Simulation summary

WGeSi [Cmcm] was studied in PBE, where its bulk modulus B equals 195 GPa.

PbSi3Sn4 [Cm] was studied in PET-OMat-S (machine-learned potential), where its bulk modulus B equals 44 GPa.

intermetallic CoCu [P6_3/mmc, hexagonal] was studied in PBEsol, where its bulk modulus B equals 198 GPa.

Within PBEsol, zinc-blende SiGe [F-43m] is found to have a bulk modulus B of 81 GPa.

Within MACE-MPA-0 (machine-learned potential), lithium zinc orthogermanate [C2/m, monoclinic] is found to have a bulk modulus B of 109 GPa.

Ca3Ag3AsP2 [P-62c, hexagonal] was studied in PET-OMat-S (machine-learned potential), where its bulk modulus B equals 64 GPa.

Within PET-OMat-S (machine-learned potential), OsRuFe6C8 (osmium ruthenium iron carbide) [R3, rhombohedral] is found to have a bulk modulus B of 205 GPa.

Within Stillinger-Weber (force field), HgZn2SeTe2 [Imm2, orthorhombic] is found to have a bulk modulus B of 54 GPa.

Within PET-OMat-S (machine-learned potential), K5Cl3Br2 [Immm, orthorhombic] is found to have a bulk modulus B of 14 GPa.

Within LDA, Cu2ZnGeSe4 [I-4] is found to have a bulk modulus B of 77 GPa.

IrPtSi2 (iridium platinum silicide) [Pmn2_1, orthorhombic] was studied in PET-MAD-S 1.6 (machine-learned potential), where its bulk modulus B equals 180 GPa.

Within r2SCAN+rVV10, Mg2CdZn3S3Se3 [P31m, trigonal] is found to have a bulk modulus B of 62 GPa.